DFT results

NiCl$_{2}$(10$\bar{1}$4) surface, reaction Ni(SMe2)2* + 2 Cl* → Ni vacancy + NiCl2(SMe2)2(g) at a top Ni atom (originally bonded to 5 Cl), surface unit cell of 1.44 nm² by ωB97M-V//r²SCAN+rVV10 (remark: not checked against measurements; another spin state is close in energy) → desorption energy of the volatile etch product 2.97 eV
HfF$_{4}$(100) with one added HfF$_{4}$ unit, reaction Hf(hfac)* + 3 F* → HfF3(hfac)(g) at the added Hf atom (originally bonded to 6 F), surface unit cell of 1.52 nm² by rev-vdW-DF2//r²SCAN+rVV10 (remark: not checked against measurements) → desorption energy of the volatile etch product 1.93 eV
bare wz-ZnO(10$\bar{1}$0), reaction Zn(HCOO)2* + 2 H* (on O) → Zn vacancy holding 2 H + Zn(HCOO)2(g) at a top Zn atom (originally bonded to 3 O), surface unit cell of 1.34 nm² by rev-vdW-DF2//r²SCAN+rVV10 (remark: not checked against measurements; a state may be metastable) → desorption energy of the volatile etch product 3.16 eV
GaF3(01-12) at its fivefold site, reaction Ga(hfac)* + 2 F* → Ga vacancy + GaF2(hfac)(g) at a top Ga atom (originally bonded to 5 F), 2.01 nm² cell by r²SCAN+rVV10 (remark: not checked against measurements) → desorption energy of the volatile etch product 4.95 eV
fluorinated (0001)-oriented alpha-phase Al$_{2}$O$_{3}$, fluorine areal density 10.2×10¹⁴ cm⁻², reaction Al(OCH3)3* → Al vacancy + Al(OCH3)3(g) at a top Al atom (originally bonded to 3 F and 3 O), on a reconstructed surface, cell area 1.37 nm² by RPBE//r²SCAN+rVV10 (remark: not checked against measurements; the starting site has a lower form; the surface has many rebuilt forms, and lower ones may exist) → desorption energy of the volatile etch product 4.07 eV
Ru(0001) with an adatom, reaction Ru(CO)4* → Ru(CO)4(g) at the added Ru atom (originally bonded to 3 Ru), 1.57 nm² cell by r²SCAN+rVV10 (remark: not checked against measurements; a state may be metastable; its electronic state is in doubt) → desorption energy of the volatile etch product 4.05 eV
exposed (100) plane of delta-phase ZnCl$_{2}$, reaction Zn(NMe3)2* + 2 Cl* → Zn vacancy + ZnCl2(NMe3)2(g) at a top Zn atom (originally bonded to 4 Cl), surface unit cell of 1.82 nm² by r²SCAN+rVV10 (remark: not checked against measurements; a state may be metastable; includes a rearrangement of the surface) → desorption energy of the volatile etch product 1.60 eV
amorphous-phase AlF$_{3}$, reaction Al(acac)3* → Al vacancy + Al(acac)3(g) at a top Al atom (originally bonded to 5 F), surface unit cell of 1.39 nm² by HSE06-D3(BJ)//r²SCAN+rVV10 (remark: not checked against measurements; a state may be metastable; crowded by its periodic images; one site of one small amorphous model) → desorption energy of the volatile etch product 3.25 eV
HfF$_{4}$(100) surface, reaction HfH4* → Hf vacancy + HfH4(g) at a top Hf atom (originally bonded to 6 F), surface unit cell of 1.52 nm² by r²SCAN+rVV10 (remark: not checked against measurements) → desorption energy of the volatile etch product 4.33 eV
fluorinated ($\bar{1}$11) facet of m-HfO$_{2}$ carrying 18.3 F per square nanometre, reaction HfCl4* → Hf vacancy + HfCl4(g) at a top Hf atom (originally bonded to already come out onto the surface, 6.3 Å from its site, and has 6 F), on a reconstructed surface, cell area 1.31 nm² by ωB97M-V//r²SCAN+rVV10 (remark: not checked against measurements; a state may be metastable; includes a rearrangement of the surface; the surface has many rebuilt forms, and lower ones may exist; the surface is metastable, as it has a lower form) → desorption energy of the volatile etch product 2.51 eV
MgCl$_{2}$(10$\bar{1}$4) surface, reaction Mg* + 2 Cl* → Mg vacancy + MgCl2(g) at a top Mg atom (originally bonded to 5 Cl), surface unit cell of 1.56 nm² by r²SCAN+rVV10 (remark: not checked against measurements) → desorption energy of the volatile etch product 3.39 eV
CuCl$_{2}$(001) surface, reaction Cu(OCH3)2* → Cu vacancy + Cu(OCH3)2(g) at a top Cu atom (originally bonded to 4 Cl), surface unit cell of 1.67 nm² by HSE06-D3(BJ)//r²SCAN+rVV10 (remark: not checked against measurements; a lower magnetic state may exist; a state may be metastable; its electronic state is in doubt) → desorption energy of the volatile etch product 4.22 eV
FeCl2(10-14), reaction Fe* + 2 Cl* → Fe vacancy + FeCl2(g) at a top Fe atom (originally bonded to 5 Cl), 1.50 nm² cell by r²SCAN+rVV10 (remark: not checked against measurements; includes a rearrangement of the surface; the vacancy's form may be peculiar to r2SCAN+rVV10) → desorption energy of the volatile etch product 2.41 eV
LaF3(0001), reaction La(NMe2)3* → La vacancy + La(NMe2)3(g) at a top La atom (originally bonded to 9 F), 1.33 nm² cell by HSE06-D3(BJ)//r²SCAN+rVV10 (remark: not checked against measurements; a state may be metastable) → desorption energy of the volatile etch product 4.88 eV
fluorinated β-Ga$_{2}$O$_{3}$ (010) surface with an F coverage of 11.6 nm⁻², reaction Ga(NH3)* + 3 F* → Ga vacancy + GaF3(NH3)(g) at a top Ga atom (originally bonded to 3 F and 2 O), surface unit cell of 1.37 nm² by r²SCAN+rVV10 (remark: not checked against measurements; the surface is metastable, as it has a lower form) → desorption energy of the volatile etch product 5.44 eV
YF$_{3}$(010) surface, reaction Y(CH3)* + 2 F* → Y vacancy + YF2(CH3)(g) at a top Y atom (originally bonded to 8 F), surface unit cell of 1.66 nm² by RPBE//r²SCAN+rVV10 (remark: not checked against measurements) → desorption energy of the volatile etch product 3.20 eV
CoCl$_{2}$(10$\bar{1}$4) with one added CoCl$_{2}$ unit, reaction Co(py)2* + 2 Cl* → CoCl2(py)2(g) (py = pyridine) at the added Co atom (originally bonded to 4 Cl), surface unit cell of 1.49 nm² by r²SCAN+rVV10 (remark: not checked against measurements) → desorption energy of the volatile etch product 1.68 eV
ZnF2(110), reaction Zn(PMe3)* + 2 F* → Zn vacancy + ZnF2(PMe3)(g) at a top Zn atom (originally bonded to 5 F), 1.65 nm² cell by ωB97M-V//r²SCAN+rVV10 (remark: not checked against measurements) → desorption energy of the volatile etch product 4.71 eV
fluorinated anatase TiO$_{2}$(101) at an F density of 10.3 per nm², reaction Ti(acac)2* + 2 F* → Ti vacancy + TiF2(acac)2(g) at a top Ti atom (originally bonded to 4 O and 2 F), surface unit cell of 1.16 nm² by HSE06-D3(BJ)//r²SCAN+rVV10 (remark: not checked against measurements; crowded by its periodic images) → desorption energy of the volatile etch product 3.50 eV
LiF(100), reaction Li(OCH3)* → Li vacancy + Li(OCH3)(g) at a top Li atom (originally bonded to 5 F), 1.18 nm² cell by HSE06-D3(BJ)//r²SCAN+rVV10 (remark: not checked against measurements) → desorption energy of the volatile etch product 4.04 eV
amorphous HfO2 with 6.7 F per nm², reaction Hf(OCH3)4* → Hf vacancy + Hf(OCH3)4(g) at a top Hf atom (originally bonded to 5 F and 1 O), 1.19 nm² cell by rev-vdW-DF2//r²SCAN+rVV10 (remark: not checked against measurements; one patch of a glass that a learned potential made; the surface is metastable, as it has a lower form) → desorption energy of the volatile etch product 4.57 eV
MgF$_{2}$(110) surface, reaction MgCl2* → Mg vacancy + MgCl2(g) at a top Mg atom (originally bonded to 5 F), surface unit cell of 1.58 nm² by r²SCAN+rVV10 (remark: not checked against measurements; a state may be metastable) → desorption energy of the volatile etch product 4.67 eV
InF3(01-12), reaction InCl2* + F* → In vacancy + InFCl2(g) at a top In atom (originally bonded to 6 F), 1.17 nm² cell by ωB97M-V//r²SCAN+rVV10 (remark: not checked against measurements; a state may be metastable) → desorption energy of the volatile etch product 3.91 eV
fluorinated bixbyite In$_{2}$O$_{3}$(111), F areal density 3.4 × 10¹⁴ cm⁻², reaction InH2* + F* → In vacancy + InH2F(g) at a top In atom (originally bonded to 3 O and 3 F), surface unit cell of 1.78 nm² by RPBE//r²SCAN+rVV10 (remark: not checked against measurements; a state may be metastable) → desorption energy of the volatile etch product 1.81 eV
amorphous-phase HfOF$_{2}$, reaction Hf(CH3)* + 3 F* → Hf vacancy + HfF3(CH3)(g) at a top Hf atom (originally bonded to 6 F), surface unit cell of 1.39 nm² by rev-vdW-DF2//r²SCAN+rVV10 (remark: not checked against measurements; one site of one small amorphous model) → desorption energy of the volatile etch product 2.11 eV
Rh(111) with an adatom, reaction RhCl2(PMe3)* → RhCl2(PMe3)(g) at the added Rh atom (originally bonded to 3 Rh), surface unit cell of 1.55 nm² by RPBE//r²SCAN+rVV10 (remark: not checked against measurements; a state may be metastable; its electronic state is in doubt; r2SCAN+rVV10's magnetism here may be an artefact) → desorption energy of the volatile etch product 1.84 eV
fluorinated ($\bar{1}$11) facet of m-ZrO$_{2}$ carrying 18.0 F per square nanometre, reaction Zr(NH3)* + 4 F* → Zr vacancy + ZrF4(NH3)(g) at a top Zr atom (originally bonded to already come out onto the surface, 6.4 Å from its site, and has 6 F), on a reconstructed surface, cell area 1.33 nm² by HSE06-D3(BJ)//r²SCAN+rVV10 (remark: not checked against measurements; includes a rearrangement of the surface; the surface has many rebuilt forms, and lower ones may exist; the surface is metastable, as it has a lower form) → desorption energy of the volatile etch product 2.74 eV
fluorinated rutile SnO2(110), with 9.3 F per nm², reaction Sn(HCOO)2* + 2 F* → Sn vacancy + SnF2(HCOO)2(g) at a top Sn atom (originally bonded to 5 O and 1 F), 1.29 nm² cell by r²SCAN+rVV10 (remark: not checked against measurements; a state may be metastable; sensitive to the slab's thickness) → desorption energy of the volatile etch product 4.55 eV
Cu(111) with an adatom, reaction Cu(HCOO)2* → Cu(HCOO)2(g) at the added Cu atom (originally bonded to 3 Cu), surface unit cell of 1.37 nm² by RPBE//r²SCAN+rVV10 (remark: not checked against measurements; a state may be metastable) → desorption energy of the volatile etch product 1.11 eV
NiF$_{2}$(110) surface, reaction Ni(CH3)* + F* → Ni vacancy + NiF(CH3)(g) at a top Ni atom (originally bonded to 5 F), surface unit cell of 1.20 nm² by r²SCAN+rVV10 (remark: not checked against measurements) → desorption energy of the volatile etch product 4.61 eV